DFT results

bulk diffusion of Zr in Mo by DFT (r2SCAN) (remark: this method missed its lab check) → migration barrier of the pair of substitutional Zr and a vacancy on Mo sites 1.47 eV